First-principles data

At the r2SCAN level, the recoil ejection of Cu from the surface of Cl/Cu(110) at a coverage of 8.4 atoms/nm² (outward normal kick, Cu site with 7 Cu-Cu and 2 Cu-Cl bonds to the surface, 1.82 Å down from the uppermost atom, 0.72 nm² surface cell at 0 K) shows a mean length of its Cu-Cu bonds to the surface (before the kick) of 2.53 Å, a mean length of its Cu-Cl bonds to the surface (before the kick) of 2.33 Å, a Bader charge of the kicked Cu (before the kick) of 0.30 e, a mean Bader charge of the Cl bonded to it (before the kick) of -0.51 e and a mean Bader charge of the Cu bonded to it (before the kick) of 0.12 e.
At the HSE06 level, a trivalent silicon center (three Si-Si back bonds) plus added sulfur near the (001) Si/HfO₂ boundary (d = 0.6 Å into Si, interface 1: upper Si(001)/HfO₂) (remark: one site in one model; one charge is only metastable; a lower structure may be missing; the passivant also bonds to other atoms; the defect moves or rebonds away from this site; a nearby site is lower; a lower state of another sort isn't counted; includes a wider rearrangement of the stack; this method missed its lab check) shows a transition level above valence band of Si (+1/0) of -0.30 eV.